Computed values

wurtzite GaN [P63mc], B on N's site, charge -1, 1 unpaired electron, no free-carrier scattering, 1e20 defects/cm³ by HSE06 (partly with r²SCAN force constants) + T-matrix and Boltzmann transport (remark: the same calculation in r2SCAN missed its lab check on dopants that give free carriers; leaves out scattering by the defect's spin or reorientation; the change in the bonds probably reaches beyond the atoms calculated; from a small supercell, whose images affect the defect strongly) => mean phonon-defect scattering rate at 1 THz (mass perturbation only) 8.8e-05 ns⁻¹, mean phonon-defect scattering rate at 1.5 THz (mass perturbation only) 0.00043 ns⁻¹, mean phonon-defect scattering rate at 2 THz (mass perturbation only) 0.0013 ns⁻¹, mean phonon-defect scattering rate at 3 THz (mass perturbation only) 0.0064 ns⁻¹, mean phonon-defect scattering rate at 4 THz (mass perturbation only) 0.023 ns⁻¹, mean phonon-defect scattering rate at 6 THz (mass perturbation only) 0.042 ns⁻¹
amorphous Ga-Zn oxide (Ga:Zn = 5:1), H atom (neighbours Ga at 1.74 Å (which has 4 O), Ga at 1.78 Å (4 O); nearest O at 2.43 and 2.44 Å) at an O vacancy holding one H (charge +1; as H on metal; the missing O was bonded to 3 Ga; nearest metals Ga at 1.8 Å, Ga at 1.8 Å, Ga at 2.0 Å, Zn at 2.9 Å and Ga at 3.0 Å) by HSE06 on r²SCAN geometries (remark: such values missed their lab check, which had only other elements; a learned potential made the glass) => ²H quadrupole coupling C_Q (eQV_zz/h) 0.072 MHz, quadrupolar asymmetry 0.02